Within ωB97M-V//ωB97X-D3(BJ), gaseous ScCl3(NMe3) (name: trichloro(trimethylamine)scandium) is found to have a Sc(3d) character of the attached electron's orbital at the anion's equilibrium geometry of 61 %, a Sc(4s) character of the attached electron's orbital at the anion's equilibrium geometry of 10 %, a Cl(3p) character of the attached electron's orbital at the anion's equilibrium geometry of 4 %, a proportion of the added electron's orbital lying outside the occupied shells of the free atoms at the optimized anion geometry of 24 % and a root-mean-square orbital radius r_rms of the excess electron (relaxed anion) of 1.5 Å.